Ge–O bond cleavage in GeH2(SiH3)-OH (a cluster model of SiGe) by F⁻ in aqueous solution, 3 further explicit waters, etchant at 1 mol/L, associative path; r2SCAN-D4/SMD//B3LYP-D4 (remark: this method missed its lab check); Gibbs energy of the reactant complex relative to the separated reactants (25 °C) 21.3 kJ/mol; Gibbs energy of the first intermediate relative to the separated reactants (adduct, 25 °C) 40.4 kJ/mol; Gibbs energy of the second transition state relative to the separated reactants (H transfer, 25 °C) 60.3 kJ/mol; Gibbs energy of the second intermediate relative to the separated reactants (adduct, 25 °C) 60.7 kJ/mol; Gibbs energy of the product complex relative to the separated reactants (25 °C) 40.9 kJ/mol